{"compound": "cubic Au7Si", "space_group": "Fm-3m", "method": "r2SCAN", "volume per atom [Å3/atom]": 17.3}
{"compound": "RbCoBiCl6", "space_group": "P312", "system": "spins alternating (10-11) planes", "method": "HSE06", "maximum atom-resolved spin moment [Bohr magnetons]": 2.698}
{"compound": "87R-carborundum", "system": "-2.4% biaxial strain parallel to (11-20)", "method": "PBEsol", "strain energy per atom [meV atom⁻¹]": 20.83, "mean in-plane stress σ∥ (positive = tensile) [GPa]": -13.77}
{"compound": "tetragonal MnTiCu", "space_group": "P4/nmm", "method": "r2SCAN", "volume per atom [Å3/atom]": 13.0}